Computed values

According to DFT (r2SCAN), Zn$_{5}$SeTe$_{4}$ (R$\bar{3}$m) has a mean atomic volume of 23 Å^3/atom. At the hybrid DFT (HSE06) level, GePb2Si2C4Sn (P1) shows a mean atomic volume of 16 Å^3/atom.